Calculated properties

(0001)-oriented DyOF surface [R3̄m], 6.3-Å-thick slab
functional: PBEsol
work function: 4.52 eV

(112̄0)-oriented ZrHfN₂ surface [P6̄m2], 6.3-Å-thick slab
functional: optB88-vdW
work function: 3.94 eV

(112̄0)-oriented VScO₃ surface [R3̄], 7.7-Å-thick slab
functional: r²SCAN
work function: 3.69 eV

(010)-oriented Cu₃Co surface [C2/m], 6.1-Å-thick slab
functional: HISS
work function: 4.24 eV